First-principles data

hexagonal GaN, cobalt interstitial (Co_i), charge +2, spin 3/2, about C3v symmetry, nucleus: Ga with 4 N at 1.84 to 2.09 Å and 1 Co at 2.33 Å, 2.33 Å from the atom with the most spin, mean of 3 alike by PBEsol on HSE06 geometries (remark: the isotropic part lacks core polarization) -> Fermi contact term for ⁶⁹Ga -18.5 MHz, anisotropic part (A∥ − a_iso)/2 of the ⁶⁹Ga hyperfine interaction 0.97 MHz
β-Ga2O3 [C2/m, No. 12], nitrogen-for-oxygen substitution (NO), charge +2, spin 1/2, on the O site with 3 Ga at a mean 1.91 Å, about C1 symmetry, nucleus: Ga with 5 O at 1.92 to 2.09 Å and 1 N at 2.10 Å, 2.1 Å from the atom with the most spin by PBEsol on HSE06 geometries (remark: the isotropic part lacks core polarization) -> Fermi contact term for ⁶⁹Ga -46.9 MHz, anisotropic part (A∥ − a_iso)/2 of the ⁶⁹Ga hyperfine interaction 2.06 MHz
InGaZnO4 [P2/m, No. 10], indium–oxygen divacancy (VIn–VO), Ga and Zn ordered in rows, charge 0, spin 1/2, on the In site with 6 O at a mean 2.19 Å and the O site with 3 In and 1 Zn at a mean 2.12 Å, about Cs symmetry, nucleus: Ga with 5 O at 1.87 to 2.16 Å, 3.71 Å from the atom with the most spin, mean of 2 alike by DD-PBE0 on HSE06 geometries (remark: the isotropic part lacks core polarization) -> Fermi contact term for ⁶⁹Ga -2.88 MHz, anisotropic part (A∥ − a_iso)/2 of the ⁶⁹Ga hyperfine interaction 0.38 MHz
cubic GaAs, arsenic vacancy defect (VAs), charge 0, spin 1/2, about Cs symmetry, nucleus: Ga with 3 As at 2.48 to 2.49 Å, with the most spin by DD-PBE0 on HSE06 geometries (remark: this charge is never the stable one; the isotropic part lacks core polarization) -> Fermi contact term for ⁶⁹Ga 1904 MHz, anisotropic part (A∥ − a_iso)/2 of the ⁶⁹Ga hyperfine interaction 62.7 MHz